sapphire (alumina), vacancy–C complex (VAl–CAl), charge 0, spin 1, about C1 symmetry, nucleus: O with 3 Al at 1.87 to 1.94 Å, 9.36 Å from the atom with the most spin
functional: DFT-HSE06
remark: the ground state is unsure
¹⁷O HFC principal value Aii (lowest in magnitude): 35.1 MHz
principal component of A(¹⁷O) with the second-largest magnitude: 35.5 MHz
¹⁷O HFC principal value Aii (greatest in magnitude): -148 MHz
core-polarization contribution to the ¹⁷O isotropic hyperfine coupling constant: 51.1 MHz